PtNiMn2S4O16 (C2/m, No. 12) was studied in LDA+U (remark: doubtful: it includes the strain energy of another functional's geometry), where its energy of mixing ΔE_mix (reference states: MnNiS2O8 and MnPtS2O8, both in space group P-3m1) equals -2.652 meV/atom.